| Formula | Case | Theory | Remark | Result |
|---|---|---|---|---|
| splitting of CHCHCHCCH* into CHCHCH* and CHC* on the RuAl(100) surface with aluminum as the outermost layer | - | rev-vdW-DF2 | this method missed its lab check | activation barrier relative to the adsorbed reactant 1.45 eV |
| gaseous BCl3(OMe2)⁻ | doublet, in loosely held pieces, anion of: trichloro(dimethyl ether)boron | ωB97X-D3(BJ) | - | zero point energy (ZPE) 2.207 eV |
| bilayer of MoSSe (S-Mo-Se from the bottom) on MoSe2 sliding from AbA BaB to AbA CbC stacking | sites lettered from the bottom, anions in capitals, strained to a common lattice | LDA | not checked against measurements; the LDA lacks long-range dispersion | layer-layer binding energy in the AbA BaB registry 13.55 meV/Å^2 |
| N2O adsorbed on Rh(111) | - | optB88-vdW//rev-vdW-DF2 | the same calculation in rev-vdW-DF2 missed its lab check | adsorption energy (negative values indicate binding) -0.57 eV; formation energy relative to NH₃(g), H₂O(g) and H₂(g) 3.72 eV |